First-principles data

gaseous Ru(chd)(CO)⁺ (doublet, cation of: carbonyl(1,3-cyclohexadiene)ruthenium) was studied in ωB97X-D3(BJ), where its Hirshfeld charge of the ruthenium atom equals 0.51 e, its Hirshfeld charge on the 1,3-cyclohexadiene ligand equals 0.41 e, its Hirshfeld (stockholder) charge of bound CO equals 0.08 e, its Hirshfeld spin on Ru equals 0.99, its Hirshfeld spin population on the 1,3-cyclohexadiene ligand equals 0.01 and its Hirshfeld spin population of the CO ligand equals 0.00. Within harmonic transition-state theory on RPBE//rev-vdW-DF2, O loss from CuO(acac)* to give Cu(acac)* and O* on Cu(111) (acac: acetylacetonate) (remark: the saddle has no imaginary mode on a rigid slab) is found to have a log10 of the rate constant of the forward reaction in s⁻¹ at 200 °C of 11.8, a log10 of the rate constant of the forward reaction in s⁻¹ at 300 °C of 12.1, a log10 of the rate constant of the forward reaction in s⁻¹ at 400 °C of 12.2 and a log10 of the reverse reaction rate per site in s⁻¹ at unit coverages and 300 °C of 9.2. Within ωB97M-V//ωB97X-D3(BJ), the gas-phase DI channel e⁻ + BHBr2 → 2e⁻ + BBr2⁺ + H (remark: not checked against measurements) is found to have a 0 K thermochemical threshold energy of 11.47 eV. the aqueous conversion of [As(HPO4)(OH)4]⁻ (trigonal bipyramidal, singlet, ligand bound by 1 phosphoryl O, protonated at phosphoryl O) to [AsO(HPO4)(OH)2]⁻ (tetrahedral, singlet, ligand bound by 1 phosphoryl O, protonated at phosphoryl O) (balanced by liquid water; ligand, in any protonation state: phosphate) was studied in r2SCAN-D4/SMD//B3LYP-D4 with no outer waters (remark: not checked against measurements), where its ΔG° at 25 °C equals 1.3 kJ mol⁻¹.